First-principles data

Q: What does GGA-PBEsol give for La<sub>4</sub>CuAu<sub>2</sub>Ge (Pmm2)?
A: The polycrystalline P-wave velocity is 3.134 km/s, the speed of sound (shear waves, polycrystal) is 1.319 km/s and the elastic Debye temperature θ<sub>D</sub> is 150.1 K.